First-principles data

We ran Boltzmann equation in PET-MAD, on a structure that the potential relaxed and DFT didn't on PbS<sub>3</sub>Te (P2<sub>1</sub>3) (temperature: 300) and found that its ratio of coherences' conductivity κ<sub>C</sub> to total lattice thermal conductivity at 300 K (Boltzmann equation, machine-learned force field) is 29 %, its 4-phonon scattering normalised by total scattering for heat-transporting modes at 300 K (phonon Boltzmann equation, MLFF) is 11 % and its Λ<sub>50</sub> at 300 K (phonon BTE, MLIP) is 9.6 nm.
We ran r2SCAN, Reuss's bound at 300 K on CNiY (P4<sub>2</sub>/mmc) and found that its bulk modulus in the Reuss approximation at T = 300 K from the r2SCAN meta-GGA is 136.4 GPa.
Experiment gives Ag2BaGeSe4 (I222) a density of 5.821 g/cm³ (orthorhombic, calculated from X-ray cell). When Ag<sub>2</sub>BaGeSe<sub>4</sub> (I222) is calculated with r2SCAN+rVV10, the density ρ is 5.84 g cm⁻³, the formation energy with respect to competing phases is -19 meV atom⁻¹ and the atomisation energy per atom is 3.77 eV per atom.
When O<sub>6</sub>PmSbTi (P312) is calculated with PBEsol, at 300 K with vibrations, the mean atomic volume at T = 300 K from the PBEsol functional with lattice vibrations is 13.12 Å^3/atom.
When MoO<sub>6</sub>Re (P4/mmm) is calculated with r2SCAN, the heat of formation is -1.88 eV per atom.
When KSbF4 (P4/nmm) is calculated with r2SCAN+rVV10, the computed energy band gap is 0.19 eV.
We ran r2SCAN+rVV10 on GaSbCl (P-3m1) and found that its heat of formation is -0.62 eV per atom.
When AuRb<sub>3</sub>Sn<sub>4</sub> (Pmmn) is calculated with r2SCAN, the heat of formation is -0.39 eV per atom.
When N<sub>2</sub>S<sub>3</sub>Sc<sub>2</sub>Zr<sub>2</sub> (R-3m) is calculated with r2SCAN, the density ρ is 4.55 g cm⁻³, the formation energy with respect to competing phases is 54 meV atom⁻¹, the atomisation energy per atom is 6.24 eV per atom and the density of states at the Fermi level is 0.22 per eV per atom.
When NaSrP (P-62m) is calculated with r2SCAN, the m<sub>h</sub>* along the heaviest direction is 1.67 m₀, the separation ΔE between the top valence band and the next lower band at the hole band edge is 0.22 eV and the p-type Fermi surface complexity factor N<sub>v</sub>*K* is 1.7.
We ran r2SCAN on NiP<sub>8</sub> (P1) and found that its low-frequency dielectric constant is 20.7.
When In<sub>2</sub>NiPd<sub>3</sub>Tm<sub>2</sub> (Pn-3m) is calculated with r2SCAN, the α<sub>V</sub>/3 at 300 K (r2SCAN, full QHA) is 17.5 10⁻⁶/K and the degree of cancellation of the positive thermal expansivity contribution by negative-γ phonon modes at T = 300 K (r2SCAN meta-GGA) is 0.0 %.